Computed values

PBEsol predicts that AlTaO4 (aluminum tantalate) (space group C2/m) has a minimum nearest-neighbour distance of 1.809 Å.
PBE predicts that the (100) Al6P3As2Sb surface (space group C2) (film 6.0 angstroms in thickness) (remark: doubtful: the gap is so narrow that the bands may be crossed or inverted) has a computed lowest direct bandgap of 0.080 eV.
PBEsol predicts that ScIn2AlN4 (space group Cm) has an average volume per atom of 14 Å^3/atom.
B3LYP predicts that a neutral Cu interstitial in GeSi5 (space group P-3m1) (48-atom cell) (remark: doubtful) has a computed maximum gap around the Fermi energy of 0.388 eV, a total magnetic moment per cell of 0.498 μ_B and a largest atomic spin magnetic moment of 0.033 μ_B.
r2SCAN gives NbMoS4 (space group Pmn21) a density of states within about 0.4 eV of the Fermi energy of 0.579 states/eV per atom.
PBE gives Ni3Sn4 (space group C2/m) a minimum nearest-neighbour distance of 2.551 Å.
PBE predicts that a substitutional nitrogen impurity at the oxygen site (next to 1 Cd, 1 Ga and 2 In) in CdInGaO4 (space group Imma) (1 out of 16) has a total magnetic moment per cell of 1 μ_B and a largest atomic spin magnetic moment of 0.400 μ_B.
rev-vdW-DF2 predicts that PdNi3Ge2Si2 (space group Pm) has a density of states within about 0.4 eV of the Fermi energy of 0.300 states/eV per atom.
PBE predicts that Y3Ag2 (space group P4/mbm) has a computed bandgap of 0.0 eV.
PBE+D2 gives the (0001) 4H-silver surface (space group P63/mmc) (film 16.3 angstroms in thickness) a density of states within about 0.2 eV of the Fermi energy of 0.290 states/eV per atom.
MACE-MPA-0 (machine-learned potential) predicts that AuInSn (space group Amm2) has a formation energy from the elements of -0.2 eV atom⁻¹.
PBE gives Zn2Mn3O8 (space group P63mc) a largest atomic spin magnetic moment of 2.703 μ_B.
PBE predicts that a two-dimensional structure of CrNbS4 (space group Cm) (2-layer) has a density of states within about 0.2 eV of the Fermi energy of 0.375 states/eV per atom, a spin polarisation of the electronic states near the Fermi level of -67.74 % and a largest atomic spin magnetic moment of 0.914 μ_B.
PBEsol gives the (110) RhNiAl2 surface (space group P4/mmm) (film 8.3 angstroms in thickness) a surface energy of 1.9 J/m2.
PBE predicts that Sr4Hf2ZrNbO12 (space group I4/mmm) has a formation energy from the elements of -3.2 eV atom⁻¹.
PW91 gives a (001) slab of TiN (titanium nitride) (film 4.2 angstroms in thickness) a work function φ of 2.7 eV. Experimentally, TiN (Fm-3m) has a work function of 4.7 eV.